Relaxed structures from a DFT study of N on O's site near the interface of Al2O3 on GaN(0001)

They can include metastable forms and reference structures, such as a clean host or a free molecule. Learned potentials proposed many of the starting structures, and made any amorphous part.

A periodic cell (Al52Ga75H4N76O78, charge +3, net moment 2 μB), relaxed in HSE06:
285
Lattice="11.4785 0 0 -0.4415 11.47 0 -0.3313 -0.3754 23.6772" pbc="T T T"
N 3.423 0.901 0.01
N 5.584 3.251 0.015
N 8.739 2.471 0.138
N 2.525 4.027 0.123
N 7.85 5.508 0.084
N 6.948 8.567 0.145
N 0.796 10.121 0.11
N 6.532 0.182 0.24
N 0.333 1.707 0.224
N 10.95 4.8 0.168
N 4.724 6.293 0.19
N 3.871 9.373 0.185
N 1.663 7.082 0.28
N 10.039 7.85 0.3
N 9.157 10.902 0.3
Ga 5.16 1.495 0.709
Ga 2.155 2.213 0.736
Ga 7.348 3.742 0.718
Ga 10.47 3.021 0.807
Ga 4.31 4.492 0.785
Ga 1.221 5.263 0.842
Ga 9.572 6.025 0.833
Ga 6.532 6.772 0.791
Ga 5.648 9.838 0.82
Ga 2.551 10.65 0.795
Ga 10.956 11.368 0.847
Ga 8.292 0.74 0.865
Ga 3.458 7.589 0.851
Ga 0.329 8.374 0.87
Ga 8.67 9.096 0.896
N 5.179 1.461 2.686
N 2.106 2.222 2.697
N 10.493 2.992 2.749
N 7.389 3.748 2.702
N 4.303 4.511 2.739
N 6.519 6.806 2.747
N 2.537 10.641 2.744
N 8.278 0.71 2.789
N 1.22 5.284 2.775
N 9.603 6.038 2.776
N 3.424 7.581 2.783
N 0.342 8.349 2.799
N 8.712 9.107 2.819
N 5.636 9.87 2.759
N 10.945 11.396 2.778
Ga 6.499 0.198 3.372
Ga 3.427 0.96 3.361
Ga 0.348 1.724 3.38
Ga 8.717 2.5 3.387
Ga 5.632 3.234 3.352
Ga 2.544 3.996 3.377
Ga 10.932 4.77 3.404
Ga 7.83 5.521 3.375
Ga 4.754 6.292 3.378
Ga 1.662 7.063 3.42
Ga 10.046 7.823 3.412
Ga 6.942 8.588 3.411
Ga 3.867 9.373 3.387
Ga 0.788 10.13 3.424
Ga 9.164 10.903 3.406
N 6.506 0.197 5.322
N 3.418 0.959 5.315
N 0.339 1.722 5.336
N 8.728 2.491 5.345
N 5.632 3.243 5.311
N 2.533 4.003 5.334
N 7.84 5.539 5.33
N 4.753 6.306 5.336
N 3.864 9.371 5.337
N 10.933 4.771 5.357
N 1.654 7.057 5.373
N 10.055 7.826 5.372
N 6.953 8.607 5.359
N 0.776 10.12 5.374
N 9.169 10.904 5.354
Ga 5.181 1.465 5.949
Ga 4.303 4.513 5.937
Ga 11.375 -0.056 5.972
Ga 8.268 0.703 5.958
Ga 2.102 2.223 5.976
Ga 10.495 2.99 5.982
Ga 7.392 3.76 5.953
Ga 1.217 5.266 5.991
Ga 9.601 6.035 5.971
Ga 6.524 6.815 5.958
Ga 3.427 7.585 5.952
Ga 0.34 8.334 5.998
Ga 8.73 9.117 5.96
Ga 5.626 9.892 5.964
Ga 2.549 10.651 5.961
N -0.094 -0.057 7.933
N 8.266 0.696 7.917
N 5.169 1.468 7.899
N 2.097 2.22 7.938
N 7.394 3.769 7.909
N 4.296 4.522 7.889
N 9.602 6.031 7.941
N 6.539 6.836 7.917
N 3.419 7.59 7.91
N 8.75 9.124 7.921
N 5.62 9.907 7.921
N 2.546 10.653 7.911
N 10.501 2.993 7.95
N 1.21 5.255 7.974
N 0.347 8.321 7.999
Ga 8.716 2.481 8.515
Ga 5.621 3.244 8.498
Ga 4.757 6.31 8.469
Ga 10.021 7.809 8.523
Ga 6.965 8.649 8.5
Ga 3.857 9.379 8.535
Ga 0.798 10.15 8.522
Ga 9.173 10.921 8.539
Ga 6.491 0.229 8.568
Ga 3.423 0.954 8.568
Ga 0.341 1.716 8.584
Ga 2.561 3.985 8.572
Ga 10.912 4.772 8.606
Ga 7.835 5.54 8.555
Ga 1.697 7.018 8.55
N 8.707 2.489 10.447
N 5.618 3.255 10.432
N 4.757 6.33 10.392
N 6.998 8.707 10.444
N 6.453 0.281 10.543
N 3.392 0.936 10.527
N 10.041 7.794 10.544
N 3.844 9.38 10.485
N 0.81 10.098 10.511
N 9.2 10.944 10.5
N 0.334 1.701 10.569
N 2.591 3.969 10.552
N 10.879 4.779 10.623
N 7.817 5.556 10.558
N 1.692 6.984 10.61
Ga 0.363 8.294 10.797
Ga 7.365 3.728 11.044
Ga 4.378 4.562 11.047
Ga 6.482 6.895 10.985
Ga 8.254 0.726 11.149
Ga 10.432 2.944 11.113
Ga 3.486 7.595 11.092
Ga 8.774 9.188 11.052
Ga 5.618 9.944 11.063
Ga -0.078 -0.1 11.163
Ga 5.095 1.558 11.196
Ga 2.106 2.193 11.198
Ga 1.219 5.162 11.192
Ga 9.544 6.047 11.241
Ga 2.558 10.636 11.193
H 8.329 0.711 12.7
O 6.52 7.433 12.746
O 7.272 3.309 12.87
O 4.916 4.796 12.855
O 3.894 7.514 12.881
O 9.119 9.082 12.95
O 5.342 9.998 12.896
O 4.604 2.076 12.995
O 10.269 2.783 13.003
O 1.229 4.558 12.963
O -0.214 10.933 12.986
O 1.802 1.97 13.088
O 2.584 10.856 13.081
O 9.047 6.328 13.282
Al 8.034 7.796 13.474
N 0.38 7.255 13.653
Al 8.648 2.722 13.83
Al 5.622 3.343 13.768
Al 4.216 6.055 13.843
Al 5.262 8.392 13.789
Al 0.4 3.026 13.884
Al 10.535 9.737 14.032
Al 4.147 10.822 13.958
Al 1.611 0.085 14.142
O -0.389 7.974 14.296
Al 3.05 2.437 14.378
Al 1.105 5.548 14.427
O 11.032 4.658 14.741
O 8.544 1.249 14.831
Al 9.201 5.476 14.837
O 2.762 5.983 14.766
O 7.084 8.61 14.807
O 0.164 1.253 14.9
O 5.427 0.468 15.017
O 4.211 3.67 14.999
O 5.194 6.915 14.989
O 4.263 9.386 15.007
O 8.821 3.826 15.181
O 2.959 0.842 15.258
O 6.576 2.917 15.272
O 1.578 3.178 15.341
O 0.631 10.151 15.267
O 9.419 10.324 15.28
Al 10.063 0.612 15.455
Al 6.912 1.141 15.637
O 7.496 5.85 15.685
Al 7.929 9.673 15.964
Al 6.53 7.289 16.097
Al 7.395 4.154 16.345
O 0.908 6.081 16.286
O 9.875 6.125 16.384
Al 4.411 0.843 16.531
Al -0.313 4.915 16.508
Al 2.563 6.468 16.454
Al 0.736 2.043 16.619
O 7.172 11.059 16.605
Al 4.351 3.963 16.742
O 2.444 8.232 16.748
Al 4.018 9.139 16.697
Al 0.942 9.315 16.788
O 10.445 1.283 16.984
O 8.004 8.232 16.99
O 6.079 1.4 17.245
O 3.806 2.391 17.31
Al 9.539 7.514 17.334
O 5.295 8.008 17.332
O 10.752 8.81 17.384
O -0.09 3.494 17.477
O 5.936 4.462 17.45
O 3.306 5.253 17.47
O 3.91 10.739 17.474
O 8.663 3.932 17.759
Al 9.675 2.48 17.999
Al 7.124 0.389 18.124
O 1.526 1.442 18.127
O 1.434 9.908 18.452
O 8.492 1.252 18.717
O 9.572 6.857 18.95
Al 3.33 2.35 19.008
Al 10.419 9.528 19.033
Al 9.001 5.125 19.059
Al 5.041 7.681 19.082
Al 1.573 0.058 19.247
O 2.132 3.69 19.341
Al 5.825 4.619 19.275
O 1.613 6.63 19.337
O 8.731 10.096 19.263
O 5.915 10.779 19.277
O -0.167 -0.302 19.355
Al 2.912 5.333 19.387
O 3.669 8.807 19.351
Al 4.085 10.65 19.387
O 10.542 2.237 19.55
Al 0.355 3.42 19.461
O 10.765 4.875 19.472
O 4.635 6.02 19.478
O 3.389 0.616 19.605
Al 1.842 8.447 19.595
Al 9.83 0.577 19.695
O 4.779 3.264 19.732
Al -0.225 6.598 19.823
O 7.45 5.072 19.851
O 6.491 8.104 19.913
O -0.012 8.403 19.911
Al 7.164 9.675 19.851
O 1.578 -0.24 21.176
O 2.987 5.174 21.312
O 3.933 10.603 21.315
O 9.285 0.631 21.409
O 6.727 2.128 21.378
O 0.547 3.602 21.36
O 1.94 8.674 21.415
O 10.754 6.301 21.548
O 3.391 2.296 21.589
Al 5.227 2.953 21.642
O 8.974 3.877 21.601
O 5.742 4.78 21.618
O 7.318 9.726 21.609
Al 3.164 0.474 21.736
O 8.016 6.915 21.729
O 4.793 7.67 21.72
Al 7.549 5.116 21.78
O 10.101 9.29 21.762
Al 8.335 2.148 21.939
Al 2.238 3.661 21.927
Al 6.622 8.073 21.891
Al 0.481 9.686 21.895
Al 10.621 4.506 21.984
Al 4.43 5.923 22.007
Al 3.59 8.995 22.011
Al 9.63 7.537 22.157
Al 8.799 10.484 22.167
H 6.236 -0.207 22.898
H -0.018 1.314 22.882
H 1.326 6.725 22.939

A periodic cell (Al52Ga75H4N76O78, charge +5), relaxed in HSE06:
285
Lattice="11.4785 0 0 -0.4415 11.47 0 -0.3313 -0.3754 23.6772" pbc="T T T"
N 3.443 0.889 0.045
N 5.597 3.249 0.021
N 8.752 2.46 0.138
N 7.863 5.501 0.071
N 6.957 8.558 0.134
N 6.54 0.177 0.239
N 0.346 1.711 0.245
N 2.545 4.016 0.182
N 10.954 4.804 0.209
N 4.74 6.277 0.195
N 3.868 9.351 0.188
N 0.807 10.123 0.151
N 1.668 7.071 0.286
N 10.057 7.842 0.269
N 9.178 10.895 0.283
Ga 5.174 1.492 0.733
Ga 7.365 3.738 0.721
Ga 2.166 2.199 0.774
Ga 10.475 3.016 0.827
Ga 4.33 4.488 0.818
Ga 9.573 6.034 0.843
Ga 6.544 6.769 0.792
Ga 5.652 9.832 0.809
Ga 2.567 10.642 0.823
Ga 8.302 0.727 0.859
Ga 1.231 5.261 0.872
Ga 3.465 7.574 0.86
Ga 0.335 8.368 0.88
Ga 8.684 9.092 0.875
Ga 10.961 11.377 0.865
N 5.178 1.48 2.7
N 2.104 2.236 2.728
N 7.385 3.764 2.703
N 6.516 6.822 2.744
N 5.632 9.885 2.75
N 8.275 0.724 2.783
N 10.487 3.01 2.766
N 4.303 4.525 2.761
N 1.216 5.299 2.798
N 9.595 6.058 2.782
N 3.421 7.592 2.789
N 0.336 8.365 2.805
N 8.709 9.125 2.8
N 2.538 10.659 2.76
N 10.939 11.419 2.788
Ga 6.495 0.213 3.367
Ga 3.427 0.977 3.379
Ga 0.342 1.744 3.395
Ga 8.709 2.516 3.386
Ga 5.632 3.251 3.365
Ga 2.541 4.015 3.395
Ga 10.923 4.791 3.41
Ga 7.822 5.539 3.377
Ga 4.753 6.31 3.383
Ga 1.657 7.082 3.424
Ga 10.035 7.846 3.406
Ga 6.94 8.608 3.399
Ga 3.865 9.389 3.386
Ga 0.784 10.153 3.42
Ga 9.158 10.92 3.401
N 6.487 0.236 5.319
N 3.404 0.999 5.336
N 8.707 2.53 5.347
N 5.615 3.28 5.325
N 7.817 5.575 5.335
N 4.737 6.339 5.339
N 3.847 9.412 5.333
N 0.325 1.765 5.352
N 2.517 4.045 5.359
N 10.915 4.811 5.372
N 1.637 7.096 5.378
N 10.028 7.868 5.362
N 6.935 8.645 5.351
N 0.761 10.17 5.366
N 9.151 10.945 5.351
Ga 8.247 0.742 5.946
Ga 4.291 4.553 5.943
Ga 6.501 6.858 5.95
Ga 3.416 7.628 5.935
Ga 5.607 9.933 5.949
Ga 11.357 -0.016 5.965
Ga 5.168 1.503 5.957
Ga 2.086 2.265 5.981
Ga 10.471 3.027 5.975
Ga 7.37 3.798 5.954
Ga 1.197 5.313 5.988
Ga 9.576 6.081 5.954
Ga 0.314 8.387 5.963
Ga 8.707 9.162 5.95
Ga 2.531 10.688 5.962
N 11.357 0.011 7.931
N 8.229 0.757 7.908
N 5.146 1.527 7.916
N 7.355 3.824 7.918
N 4.27 4.577 7.912
N 9.562 6.094 7.933
N 6.495 6.896 7.917
N 3.401 7.652 7.889
N 0.304 8.404 7.935
N 8.717 9.194 7.918
N 5.59 9.966 7.907
N 2.515 10.709 7.921
N 2.074 2.291 7.962
N 10.463 3.044 7.96
N 1.174 5.332 8.013
Ga 8.669 2.533 8.508
Ga 5.591 3.3 8.52
Ga 10.854 4.827 8.549
Ga 7.789 5.603 8.527
Ga 4.715 6.371 8.47
Ga 1.656 7.154 8.485
Ga 10.006 7.882 8.487
Ga 6.929 8.713 8.473
Ga 3.836 9.433 8.521
Ga 0.757 10.201 8.515
Ga 9.141 11.001 8.515
Ga 6.465 0.274 8.56
Ga 3.4 1.01 8.56
Ga 0.316 1.777 8.57
Ga 2.537 4.058 8.553
N 8.652 2.558 10.446
N 4.695 6.391 10.41
N 6.95 8.784 10.427
N 6.422 0.326 10.54
N 3.361 1.022 10.536
N 5.57 3.323 10.48
N 7.751 5.633 10.532
N 1.646 7.156 10.494
N 9.998 7.88 10.478
N 3.815 9.432 10.479
N 0.753 10.177 10.496
N 9.16 11.059 10.492
N 0.315 1.793 10.577
N 2.522 4.105 10.632
N 10.821 4.857 10.674
Ga 1.15 5.382 10.863
Ga 6.422 6.98 10.943
Ga 0.287 8.397 10.944
Ga 8.737 9.277 10.93
Ga 7.336 3.813 11.041
Ga -0.106 -0.014 11.131
Ga 10.376 2.997 11.086
Ga 4.347 4.644 11.099
Ga 3.427 7.661 11.093
Ga 5.567 10.005 11.091
Ga 2.514 10.69 11.133
Ga 8.203 0.799 11.173
Ga 5.085 1.589 11.18
Ga 2.081 2.293 11.159
Ga 9.461 6.169 11.164
H 8.126 0.832 12.744
O 6.319 7.566 12.698
O 9.005 9.242 12.843
O 10.196 2.572 12.947
O 7.324 3.507 12.903
O 3.669 7.49 12.934
O 5.219 10.048 12.926
O 4.704 2.017 13.048
O 4.78 4.775 12.961
O 0.034 8.325 13.027
O 2.54 10.825 13.007
O -0.247 11.077 13
O 1.897 2.277 13.099
O 0.888 6.406 13.142
O 8.827 6.555 13.189
Al 7.84 8.046 13.333
Al 0.265 2.537 13.803
Al 5.7 3.365 13.789
N 0.571 7.352 13.772
Al 5.048 8.441 13.77
Al 10.496 9.701 13.815
Al 8.636 2.786 13.928
Al 4.1 6.08 13.924
Al 4.067 10.925 14.041
Al 1.669 -0.187 14.171
Al 3.285 2.218 14.355
O 0.222 4.181 14.408
Al 8.721 5.742 14.71
O 7.063 8.629 14.824
O 0.296 1.155 14.976
O 8.781 1.321 14.98
O 9.219 4.109 14.992
O 2.818 5.717 15.042
O 5.144 6.994 14.953
O 4.12 9.419 15.037
O 5.589 0.455 15.058
O 3.161 0.561 15.106
O 4.428 3.439 15.121
O 6.945 2.925 15.207
O 0.619 9.964 15.217
O 9.466 10.188 15.198
Al 1.663 4.473 15.312
Al 10.185 0.429 15.541
Al 7.099 1.085 15.659
O 2.039 2.834 15.694
O 7.312 5.756 15.78
O 9.945 6.326 15.848
Al 10.76 4.674 15.931
Al 7.995 9.594 15.982
Al 6.447 7.326 16.103
Al 7.32 4.098 16.532
O 0.818 5.501 16.516
Al 4.617 0.756 16.612
O 7.305 11.019 16.616
Al 0.785 1.883 16.736
Al 2.337 6.342 16.72
Al 3.942 9.065 16.726
O 2.341 8.11 16.784
Al 0.89 9.244 16.801
Al 4.344 3.807 16.865
O 11.095 3.25 16.954
O 8.005 8.123 16.967
O 10.62 0.874 17.134
O 6.254 1.408 17.233
Al 9.585 7.407 17.17
O 5.246 7.964 17.348
O 10.714 8.767 17.337
O 3.914 2.198 17.426
O 3.981 10.673 17.513
O 5.907 4.334 17.565
O 3.28 5.089 17.554
O 8.703 3.834 17.667
Al 9.798 2.336 17.869
Al 7.224 0.337 18.145
O 1.577 1.393 18.253
O 1.425 9.856 18.438
O 8.573 1.235 18.692
O 9.664 6.595 18.695
Al 9.072 4.935 19.043
Al 10.417 9.445 19.02
Al 3.325 2.238 19.09
Al 5.029 7.635 19.114
O 8.737 10.046 19.197
Al 1.601 -0.031 19.33
O 1.677 6.54 19.261
O 5.962 10.757 19.286
O 2.122 3.591 19.421
Al 5.836 4.571 19.411
O 10.841 4.696 19.448
Al 2.951 5.217 19.448
O 3.653 8.761 19.357
Al 4.133 10.587 19.44
O 10.642 2.152 19.461
O 4.643 5.973 19.497
O -0.567 11.041 19.483
Al 1.818 8.373 19.588
O 3.424 0.518 19.671
Al 9.889 0.518 19.669
Al 0.406 3.307 19.723
Al -0.2 6.447 19.703
O 4.742 3.229 19.788
O 7.521 4.979 19.835
O -0.037 8.229 19.778
Al 7.195 9.625 19.846
O 6.493 8.069 19.908
O 1.615 -0.251 21.241
O 3.001 5.12 21.347
O 9.313 0.605 21.378
O 6.742 2.104 21.374
O 1.901 8.648 21.397
O 3.975 10.539 21.355
O 0.556 3.522 21.504
O 10.744 6.226 21.462
O 3.403 2.247 21.626
O 9.012 3.829 21.6
O 5.776 4.762 21.566
O 7.382 9.679 21.592
Al 5.24 2.91 21.682
O 8.047 6.891 21.696
O 4.796 7.635 21.709
O 10.166 9.258 21.723
Al 3.209 0.428 21.786
Al 7.596 5.092 21.774
Al 8.352 2.108 21.941
Al 6.644 8.046 21.892
Al 2.278 3.614 22.013
Al 10.623 4.488 22.048
Al 4.451 5.893 22.02
Al 3.575 8.941 22.019
Al 0.503 9.704 21.964
Al 9.675 7.501 22.119
Al 8.849 10.46 22.151
H 6.231 -0.206 22.897
H 0.002 1.324 22.904
H 1.331 6.709 22.945

A periodic cell (Al52Ga75H4N76O78, charge +5), relaxed in HSE06:
285
Lattice="11.4785 0 0 -0.4415 11.47 0 -0.3313 -0.3754 23.6772" pbc="T T T"
N 3.426 0.905 0.025
N 5.584 3.253 0.016
N 8.735 2.472 0.14
N 2.511 4.028 0.116
N 7.85 5.505 0.078
N 6.949 8.565 0.14
N 0.796 10.13 0.13
N 6.531 0.182 0.242
N 0.33 1.708 0.231
N 10.952 4.8 0.193
N 4.725 6.294 0.174
N 3.868 9.374 0.19
N 1.663 7.081 0.278
N 10.05 7.843 0.26
N 9.165 10.898 0.294
Ga 5.163 1.497 0.721
Ga 2.151 2.215 0.743
Ga 7.346 3.742 0.724
Ga 10.463 3.013 0.821
Ga 4.306 4.494 0.779
Ga 9.566 6.031 0.835
Ga 6.53 6.77 0.788
Ga 5.65 9.836 0.821
Ga 2.555 10.654 0.813
Ga 8.292 0.734 0.863
Ga 1.226 5.267 0.857
Ga 3.46 7.587 0.852
Ga 0.328 8.373 0.868
Ga 8.677 9.089 0.882
Ga 10.953 11.372 0.863
N 5.178 1.457 2.695
N 2.103 2.218 2.704
N 7.386 3.743 2.707
N 4.299 4.507 2.736
N 6.515 6.8 2.745
N 8.276 0.703 2.789
N 10.488 2.987 2.759
N 1.219 5.282 2.786
N 9.599 6.038 2.777
N 3.423 7.575 2.787
N 0.338 8.344 2.8
N 8.714 9.098 2.81
N 5.635 9.864 2.761
N 2.536 10.636 2.759
N 10.943 11.393 2.791
Ga 6.497 0.19 3.373
Ga 3.425 0.957 3.366
Ga 0.346 1.721 3.388
Ga 8.712 2.492 3.39
Ga 5.628 3.231 3.354
Ga 2.543 3.992 3.379
Ga 10.928 4.767 3.402
Ga 7.826 5.516 3.373
Ga 4.752 6.285 3.379
Ga 1.66 7.06 3.423
Ga 10.045 7.819 3.415
Ga 6.942 8.581 3.405
Ga 3.869 9.366 3.391
Ga 0.785 10.123 3.428
Ga 9.159 10.894 3.404
N 6.501 0.184 5.329
N 3.414 0.951 5.325
N 0.337 1.715 5.348
N 5.625 3.234 5.32
N 2.53 3.994 5.338
N 7.837 5.528 5.333
N 4.75 6.295 5.345
N 3.864 9.36 5.348
N 8.72 2.479 5.353
N 10.929 4.763 5.358
N 1.65 7.05 5.386
N 10.051 7.817 5.383
N 6.95 8.597 5.36
N 0.772 10.11 5.388
N 9.162 10.893 5.357
Ga 5.179 1.452 5.948
Ga 4.296 4.502 5.94
Ga 11.366 -0.064 5.966
Ga 8.262 0.69 5.957
Ga 2.1 2.218 5.977
Ga 10.488 2.983 5.977
Ga 7.385 3.75 5.95
Ga 1.212 5.253 5.984
Ga 9.597 6.021 5.966
Ga 6.524 6.806 5.953
Ga 3.426 7.575 5.951
Ga 0.335 8.325 5.998
Ga 8.721 9.108 5.956
Ga 5.626 9.88 5.968
Ga 2.549 10.643 5.957
N -0.108 -0.067 7.936
N 8.256 0.675 7.927
N 5.167 1.448 7.909
N 7.382 3.753 7.916
N 4.282 4.508 7.904
N 9.599 6.01 7.944
N 6.542 6.822 7.923
N 3.417 7.574 7.926
N 8.738 9.111 7.926
N 5.619 9.889 7.943
N 2.547 10.642 7.919
N 2.095 2.215 7.952
N 10.49 2.987 7.954
N 1.204 5.236 7.976
N 0.341 8.308 8.037
Ga 8.706 2.462 8.501
Ga 5.608 3.227 8.487
Ga 7.833 5.52 8.549
Ga 4.766 6.291 8.453
Ga 1.695 6.989 8.529
Ga 9.997 7.789 8.502
Ga 6.962 8.629 8.511
Ga 3.854 9.365 8.531
Ga 0.796 10.156 8.501
Ga 9.161 10.902 8.537
Ga 6.485 0.211 8.579
Ga 3.42 0.946 8.559
Ga 0.332 1.711 8.56
Ga 2.547 3.979 8.592
Ga 10.913 4.761 8.608
N 8.692 2.457 10.438
N 5.593 3.232 10.431
N 4.777 6.309 10.389
N 3.383 0.925 10.537
N 0.321 1.696 10.549
N 10.028 7.769 10.536
N 7.005 8.677 10.479
N 3.838 9.347 10.506
N 0.806 10.1 10.507
N 9.186 10.911 10.518
N 6.437 0.254 10.586
N 2.569 3.97 10.606
N 10.886 4.764 10.643
N 7.821 5.524 10.57
N 1.676 6.959 10.639
Ga 0.347 8.29 10.67
Ga 7.348 3.698 11.008
Ga 4.37 4.551 11.045
Ga 6.498 6.858 11.003
Ga 3.493 7.541 11.01
Ga -0.088 -0.098 11.119
Ga 10.416 2.932 11.071
Ga 8.789 9.149 11.056
Ga 5.619 9.906 11.079
Ga 8.248 0.703 11.16
Ga 5.077 1.547 11.187
Ga 2.082 2.177 11.177
Ga 9.549 6.023 11.24
Ga 2.554 10.625 11.174
Ga 1.196 5.14 11.297
H 8.368 0.687 12.72
O 7.211 3.188 12.818
O 4.977 4.818 12.819
O 6.524 7.376 12.78
O 3.784 7.334 12.928
O 5.303 9.876 12.915
O 4.503 2.147 13.047
O 10.23 2.765 12.968
O 9.246 8.972 13.041
O -0.244 11.019 12.968
O 1.753 1.913 13.087
O 1.146 4.546 13.104
O 2.591 10.858 13.089
O 9.143 6.333 13.287
N 2.038 7.46 13.323
Al 8.044 7.736 13.532
Al 5.634 3.368 13.721
O 1.781 8.448 13.748
Al 8.619 2.706 13.761
Al 5.274 8.285 13.846
Al 0.314 2.928 13.864
Al 10.445 9.9 14.034
Al 4.151 10.733 13.969
Al 1.6 0.133 14.069
Al 4.185 5.767 14.068
Al 3.082 2.44 14.302
Al 9.33 5.474 14.827
O 7.033 8.607 14.811
O 0.085 1.316 14.936
O 8.473 1.335 14.884
O 4.15 3.942 14.941
Al 1.243 4.975 14.878
O 2.642 6.069 14.884
O 5.36 0.453 15.005
O 8.653 3.903 15.017
O 10.973 4.518 14.97
O 5.184 6.832 15.014
O 4.202 9.298 15.019
O 0.47 10.069 15.197
O 2.859 0.877 15.269
O 6.418 2.965 15.31
O 1.63 3.216 15.272
O 9.298 10.4 15.254
Al 9.962 0.66 15.52
Al 6.826 1.181 15.657
O 7.538 5.939 15.74
Al 7.833 9.718 15.967
Al 6.494 7.301 16.155
Al 7.38 4.228 16.282
O 9.952 6.327 16.291
Al 4.346 0.836 16.535
O 0.934 5.771 16.55
Al 0.742 1.97 16.627
Al 2.472 6.483 16.637
O 7.117 11.122 16.608
Al 4.423 4.004 16.745
O 2.316 8.254 16.744
Al 3.939 9.124 16.736
Al 10.949 4.913 16.825
Al 0.836 9.365 16.82
O 7.91 8.316 17.031
O 10.432 1.155 17.073
O 3.779 2.442 17.221
O 6 1.407 17.259
Al 9.451 7.6 17.338
O 5.221 7.993 17.339
O 10.657 8.905 17.395
O -0.077 3.341 17.453
O 5.997 4.486 17.471
O 3.396 5.283 17.499
O 3.858 10.74 17.456
O 8.835 4.038 17.616
Al 9.708 2.473 17.991
Al 7.093 0.448 18.145
O 1.569 1.395 18.095
O 1.401 9.941 18.448
O 8.455 1.341 18.72
O 9.506 6.899 18.932
Al 3.329 2.36 18.951
Al 8.997 5.173 19.028
O 10.855 4.969 19.11
Al 5.025 7.698 19.111
Al 10.386 9.573 19.085
Al 1.574 0.071 19.283
O 2.135 3.689 19.297
Al 5.831 4.626 19.311
O 1.669 6.653 19.305
O 3.649 8.836 19.32
O 8.703 10.177 19.265
O 5.894 10.813 19.276
O -0.171 -0.266 19.422
Al 0.366 3.441 19.416
Al 2.946 5.321 19.407
Al 4.074 10.674 19.399
O 4.658 6.035 19.517
O 3.399 0.643 19.593
O 10.524 2.289 19.573
Al 1.835 8.471 19.592
Al 9.805 0.613 19.698
O 4.756 3.276 19.691
Al -0.202 6.616 19.748
O 7.481 5.024 19.832
O -0.015 8.387 19.842
O 6.49 8.134 19.898
Al 7.145 9.714 19.857
O 1.595 -0.212 21.195
O 0.535 3.696 21.294
O 2.991 5.173 21.304
O 3.923 10.612 21.315
O 9.271 0.644 21.41
O 6.723 2.148 21.363
O 10.703 6.244 21.435
O 1.921 8.698 21.408
O 3.391 2.314 21.599
O 8.992 3.88 21.592
O 5.748 4.779 21.584
O 7.325 9.733 21.609
Al 5.22 2.954 21.657
O 8.005 6.912 21.706
O 4.784 7.689 21.7
O 10.121 9.293 21.72
Al 3.175 0.496 21.763
Al 7.558 5.111 21.782
Al 8.327 2.153 21.944
Al 2.226 3.675 21.924
Al 6.622 8.083 21.89
Al 0.492 9.727 21.933
Al 10.614 4.501 22.035
Al 4.437 5.933 21.991
Al 3.578 9.008 22.021
Al 9.632 7.524 22.112
Al 8.809 10.49 22.161
H 6.231 -0.207 22.9
H -0.028 1.305 22.889
H 1.337 6.72 22.937
